Computed values

formula	space group	case	functional	remark	result
C15 Laves phase TaV2	-	-3% [110] uniaxial strain	LDA	-	density of states within about 0.2 eV of the Fermi level 1.396 states/eV per atom
Ag2B	Pnnm	-	r2SCAN	-	volume 15 Å³ per atom
BeHg4SSe4	R3m	-	PET-OMat-S (machine-learned potential)	-	elastic constant C44 15.72 GPa; Poisson's ratio (Hill average) 0.355; longitudinal speed of sound in a polycrystal 3.060 km/s; transverse speed of sound in a polycrystal 1.450 km/s; elastic Debye temperature 161.5 K
Ag3NbS2TeSe	Cm	-	PBEsol	-	static dielectric constant 7
Co2Pt	P-3m1	-	HSE06	doubtful: the run may have ended in a false, metastable or unconverged electronic or spin state	net magnetic moment 1.4 μB per atom
NbRuSi	P-6m2	-	HSE06	without LO-TO splitting	highest zone-center phonon frequency 368 cm⁻¹
Cs2CaMgAs2	P-4m2	-	PBEsol	-	bulk modulus 23 GPa
NaCdIrH6	F-43m	at 2.5 GPa	PBEsol	-	volume 9 Å³ per atom
Pt3B	P6322	-	PBEsol	-	density of states within about 0.2 eV of the Fermi level 0.363 states/eV per atom; shear modulus (Hill average) 35.96 GPa; Young's modulus (Hill average) 103.1 GPa; elastic constant C11 305.0 GPa; elastic constant C12 245.9 GPa; elastic constant C13 244.4 GPa
Ta4CN	P-3m1	-	SevenNet-l3i5 (machine-learned potential)	without LO-TO splitting	highest zone-center phonon frequency 655 cm⁻¹
RuSn2	I4/mcm	-	PBEsol	-	resistivity at 300 K 27 μΩ cm
Zr3Ti3CoSe2	P-62m	-	r2SCAN	-	density of states within about 0.2 eV of the Fermi level 0.642 states/eV per atom